Simulation summary

am-InGaZnO4, In atom (neighbours O at 2.09, 2.14, 2.17, 2.32 and 2.41 Å; H at 1.90 Å; nearest metal Zn at 3.05 Å; 1.9 Å from the defect) at interstitial H (charge -1; as H on metal; nearest metals In at 1.9 Å, Zn at 2.1 Å, Ga at 2.1 Å, Zn at 2.3 Å and In at 3.1 Å) / r2SCAN ΔSCF (remark: not checked against measurements; a learned potential made the glass; usually not the lowest form at this charge; without the cell's charged background, about 0.2 eV higher per unit of positive charge) / ΔE_B(In 3d) with respect to the pristine-film In average -0.09 eV
amorphous In-Ga-Zn oxide (In:Ga:Zn = 10:1:1), In atom (neighbours O at 2.08, 2.10, 2.19, 2.19 and 2.20 Å; nearest metal Ga at 3.08 Å; 1.92 Å from the defect) at an O vacancy (charge +2; the missing O was bonded to 3 In; nearest metals In at 1.9 Å, In at 2.2 Å, In at 2.6 Å, In at 3.5 Å and In at 3.7 Å) / LAK ΔSCF on r2SCAN geometries (remark: not checked against measurements; a learned potential made the glass; the structure isn't a minimum in HSE06; includes a lasting rearrangement of the glass; without the cell's charged background, about 0.2 eV higher per unit of positive charge) / ΔE_B(In 3d) with respect to the pristine-film In average 0.20 eV
amorphous oxide of In and Ga in the atomic ratio 1:1, In atom (neighbours O at 2.04, 2.07, 2.08 and 2.10 Å; nearest metal Ga at 3.14 Å; 2.22 Å from the defect) at an O vacancy (charge +2; the missing O was bonded to 2 In and 1 Ga; nearest metals In at 2.2 Å, In at 2.4 Å, Ga at 2.8 Å, Ga at 3.1 Å and Ga at 3.4 Å) / HSE06 ΔSCF on r2SCAN geometries (remark: not checked against measurements; a learned potential made the glass; includes a lasting rearrangement of the glass; without the cell's charged background, about 0.2 eV higher per unit of positive charge) / ΔE_B(In 3d) with respect to the pristine-film In average 0.71 eV
amorphous Al2O3 on amorphous In3GaZn2O8, In atom (bonded to 6 O at 2.07 to 2.46 Å; 3.1 Å from the defect's centre; 1.4 Å into the amorphous In3GaZn2O8 from the interface) at interstitial H (charge +1; 1.2 Å into the amorphous Al2O3 from the interface) in a stack / HSE06 ΔSCF (remark: atoms' shifts narrowly missed their lab check; one small model of the interface; includes a wider rearrangement of the stack) / ΔBE(In 3d) vs. the interior mean of defect-free amorphous In3GaZn2O8 0.66 eV